Calculated properties

[rev-vdW-DF2] decomposition of chemisorbed or physisorbed Hf(NH)Cl3 to surface-bound HfNCl3 and H on Hf/N-terminated HfN(100) (remark: the program warned about an electronic state): r(N···H) of the scissile bond in the transition structure = 1.56 Å, modulus of the imaginary harmonic frequency of the transition structure on a rigid slab = 1376 cm^-1, q_ads(TS), net Bader charge = -1.53 e, ZPE difference between transition state and initial state = -0.14 eV